First-principles data

formula; symmetry; case; method; remark; result
monoclinic hafnium oxide; P2_1/c; Ta_i center, N↑ − N↓ equivalent to 1 μB at q = +2 and 0 μB at q = +1; DFT-HSE06; such barriers missed their lab check, and real ones can be far lower; "height of the crossing point above the initial-state minimum in the configuration coordinate diagram, electron capture at q = +2 0.30 eV; electron capture barrier from Marcus theory (initial charge state +2) 0.23 eV"
silicon (Si); -; C_Si–As_Si center, N↑ − N↓ equivalent to 1 μB at q = 0 and 0 μB at q = -1; HISS; "the pair isn't bound at some charges; from an extrapolated curve; such barriers missed their lab check, and real ones can be far lower"; classical thermal barrier for hole capture from the 1D configuration-coordinate model, starting charge state -1 2.28 eV